Computed values

LaCo2Ge2 (I4/mmm, No. 139) | SCAN+rVV10 | volume 16.6 A^3/atom
Al4PAsSb2 (Amm2) | HSE03 | volume 25.4 A^3/atom